Formula & Space group & System & Method & Remark & Result \\
\hline
(11-20) PbSiC₂ surface & P3m1 & film 5.1 angstroms in thickness & PET-OMat-S (machine-learned potential) & - & E_surf 1.03 J/m^2 \\
AlIn₃SbAs₃ & R3m & neutral Al on the In site (Al(In)), pure-element reservoirs, 32-atom supercell & SCAN & doubtful: it includes the strain energy of another functional's geometry & formation energy E_f -0.36 eV \\
reidite (ZrSiO4) & I41/a & (001) surface, 10.5 Å film & HSE06@PBE & - & calculated lowest direct band-gap energy E_dir 6.316 eV \\
(1 1 0) fluorite-type platinum dialuminide surface & - & film 6.3 angstroms in thickness & PW91 & - & work function Φ 4.57 eV \\